Simulation summary

We ran HSE06 + one-dimensional multiphonon theory on a vacancy of O in MgO [Fm-3m] (net spin 0 μB at charge +2 and 1 μB at charge +1) (remark: other routes probably dominate; such values missed their lab check badly, and real capture can be far faster) and found that its direct multiphonon capture cross-section at 450 K (hole capture at charge +1) is 1.1e-23 cm², its direct multiphonon capture coefficient at 300 K (hole capture at charge +1) is 1.4e-17 cm³/s and its activation energy of the capture cross-section near 300 K (hole capture at charge +1) is 0.11 eV.
We ran HSE06 + one-dimensional multiphonon theory on indium on the phosphorus site (In_P) in zinc-blende InP [F-43m] (total magnetic moment 2 μB for q = 0 and 1 μB for q = -1) (remark: from an extrapolated curve; other routes probably dominate; such values missed their lab check badly, and real capture can be far faster) and found that its direct multiphonon capture cross-section at 450 K (hole capture at charge -1) is 4.7e-20 cm², its direct multiphonon capture coefficient at 300 K (hole capture at charge -1) is 7.7e-15 cm³/s and its activation energy of the capture cross-section near 300 K (hole capture at charge -1) is 0.29 eV.
When a substitutional ruthenium impurity at the zinc site (Ru_Zn) in wurtzite ZnO [P6_3mc] (μ_tot(q = +2) = 4 μB, μ_tot(q = +1) = 5 μB, q = +2 in a metastable atomic configuration) is calculated with HSE06 + one-dimensional multiphonon theory (remark: a lower electronic state was found; one vibration describes it poorly; other routes probably dominate; such values missed their lab check badly, and real capture can be far faster), the direct multiphonon capture cross-section at 450 K (hole capture at charge +1) is 4.4e-22 cm², the direct multiphonon capture coefficient at 300 K (hole capture at charge +1) is 3.6e-16 cm³/s and the activation energy of the capture cross-section near 300 K (hole capture at charge +1) is 0.17 eV.